DFT results

C interstitial near the nitrided SiO2–4H-SiC(11-20) interface, 7.3 Å into 4H-SiC from interface 2, bonded to 1 C + 2 Si at charge +2 and to 1 C + 3 Si at charge -2 | TASK (remark: one site in one model; the same calculation in HSE06 missed its lab check) | U_eff = E(q+1) + E(q−1) − 2E(q) at q = +1: 0.49 eV | U_eff = E(q+1) + E(q−1) − 2E(q) at q = 0: 0.99 eV | U_eff = E(q+1) + E(q−1) − 2E(q) at q = -1: 0.26 eV
H interstitial near the Si(001) interface with Al2O3, a-Al2O3, 0.8 Å from interface 2 (bottom Si(001) face against Al2O3), 1 O neighbours for q = +1, 1 Si neighbours for q = -1 | TASK (remark: one site in one model; the defect moves or rebonds away from this site; its depth differs with its charge; the same calculation in HSE06 missed its lab check) | U_eff = E(q+1) + E(q−1) − 2E(q) at q = 0: -2.20 eV
interstitially incorporated C close to where the Al2O3 film meets the 4H-SiC(0001) substrate, Si-face (0001) 4H-SiC/a-Al2O3 interface 1, 1.1 Å into the Al2O3, 1 Al + 2 O bonds when charged +2, 3 Al + 1 O bonds when charged -2 | HSE06 (remark: one site in one model; includes a wider rearrangement of the stack; this method missed its lab check) | U_eff = E(q+1) + E(q−1) − 2E(q) at q = +1: 0.23 eV
O_i point defect near the interface of a-HfO2 on a-Al2O3, 5.1 Å deep in the amorphous Al2O3 measured from interface #2, number of bonds: 2 to O for charge +2 e, 3 to Al for charge -2 e | TASK (remark: one site in one model; the defect moves or rebonds away from this site; its depth differs with its charge; the same calculation in HSE06 missed its lab check) | U_eff = E(q+1) + E(q−1) − 2E(q) at q = +1: -0.66 eV | U_eff = E(q+1) + E(q−1) − 2E(q) at q = 0: 1.42 eV